Simulation summary

orthorhombic Ag2CdSiTe2Se2 (space group Fmm2); r2SCAN+rVV10 and r2SCAN; strongest infrared line: 365 cm-1; strongest infrared line's intensity: 402 km/mol; total infrared intensity: 1443 km/mol; highest polar longitudinal frequency: 390 cm-1
rhombohedral CsIO3 (space group R3m), electron carriers; r2SCAN + SOC; Seebeck coefficient at 600 K (doping 1e+18 per cm³): -539 μV/K; Seebeck coefficient at 600 K (doping 1e+19 per cm³): -342 μV/K; Seebeck coefficient at 600 K (doping 1e+20 per cm³): -160 μV/K; Seebeck coefficient at 600 K (doping 1e+21 per cm³): -66 μV/K
CaZnO2 (space group Pnma), electrons; r2SCAN + SOC; Seebeck coefficient at 600 K (doping 1e+18 per cm³): -456 μV/K; Seebeck coefficient at 600 K (doping 1e+19 per cm³): -262 μV/K; Seebeck coefficient at 600 K (doping 1e+20 per cm³): -100 μV/K
tetragonal YCuSb2 (space group P4/nmm); r2SCAN; mean on site force constant (Y): 84 N/m; mean on site force constant (Cu): 52 N/m; mean on site force constant (Sb): 109 N/m
orthorhombic BaTiO3 (space group C2221); r2SCAN; percent change of axes for 1 percent of volume (a): 0.45; percent change of axes for 1 percent of volume (b): 0.26; percent change of axes for 1 percent of volume (c): 0.29
orthorhombic NiCu3 (space group Pmmm); r2SCAN; plasma energy: 6.1 eV; root mean square Fermi speed: 0.59 ×10⁶ m/s; states of both spins at Fermi level: 0.45 per eV per atom; electron phonon coupling lambda: 0.10; transport electron phonon coupling: 0.10; phonon energy below which half of the transport coupling lies: 22 meV
rubidium-intercalated graphite (RbC8), electron carriers; HSE06 + SOC; Seebeck coefficient at 900 K (doping 1e+18 per cm³): -16 μV/K; Seebeck coefficient at 900 K (doping 1e+19 per cm³): -16 μV/K; Seebeck coefficient at 900 K (doping 1e+20 per cm³): -16 μV/K; Seebeck coefficient at 900 K (doping 1e+21 per cm³): -14 μV/K
monoclinic LiSrGaN2 (space group C2/m), at 600 K; r2SCAN; lattice thermal conductivity (a): 1.7 W/(m K); lattice thermal conductivity (b): 1.5 W/(m K); lattice thermal conductivity (c): 1.6 W/(m K)